DFT results

PBE0-D3(BJ) run on gas-phase reaction CoCp(chd) → CoCp + chd, chd: 1,3-cyclohexadiene (remark: not checked against measurements) finished: reaction enthalpy for bond cleavage at 298 K = 232.0 kJ mol⁻¹, ΔrS(298 K, 1 bar) = 191 J/(mol K)